Q: What does r²SCAN give for rhombohedral Zn2InCr3S8 [R-3m, rhombohedral] (at a temperature of 600 K)?
A: The lattice thermal conductivity within one 100 nm grain (a) is 3.1 W/(m K), the lattice thermal conductivity within one 100 nm grain (b) is 3.1 W/(m K) and the lattice thermal conductivity within one 100 nm grain (c) is 2.6 W/(m K).

Q: What does r2SCAN+rVV10 give for orthorhombic GeTe2F12 [Pnnm, orthorhombic]?
A: The energy above hull is 0.0 meV/atom, the cohesive energy is 3.72 eV/atom, the density is 3.98 g/cm³ and the formation energy with spin-orbit coupling is -2.393 eV/atom.

Q: What does r²SCAN give for zircon-type TmVO4 (at a temperature of 600 K)?
A: The lattice thermal conductivity within one 100 nm grain (a) is 2.9 W/(m K), the lattice thermal conductivity within one 100 nm grain (b) is 2.9 W/(m K) and the lattice thermal conductivity within one 100 nm grain (c) is 3.8 W/(m K).

Task: estimate the HSE result for the Sr 3d5/2 core level of Sr2SnO4 [P42/ncm].
Answer: binding energy from the valence band top 129.52 eV

Task: estimate the r2SCAN+U+rVV10 result for CrBr3 [R-3].
Answer: rms displacement along one axis at 0 K (Cr) 0.044 Å and rms displacement along one axis at 0 K (Br) 0.047 Å

Q: What does r²SCAN give for orthorhombic CuCoSnS4 [Imma, orthorhombic]?
A: The rms displacement at 298 K (Cu, a) is 0.097 Å, the rms displacement at 298 K (Cu, b) is 0.112 Å, the rms displacement at 298 K (Cu, c) is 0.101 Å, the rms displacement at 298 K (Co, a) is 0.067 Å, the rms displacement at 298 K (Co, b) is 0.068 Å and the rms displacement at 298 K (Co, c) is 0.065 Å.

Q: What does r²SCAN give for orthorhombic Ag2GeO3 [P212121, orthorhombic] (remark: without LO-TO splitting)?
A: The highest zone-center phonon is 810 cm⁻¹.

Q: What does HSE06+SOC give for hole carriers in anti-Ruddlesden-Popper Ba4Bi2O?
A: The Seebeck coefficient at 300 K (doping 1e+18 per cm³) is 350 μV/K, the Seebeck coefficient at 300 K (doping 1e+19 per cm³) is 170 μV/K and the Seebeck coefficient at 300 K (doping 1e+20 per cm³) is 42 μV/K.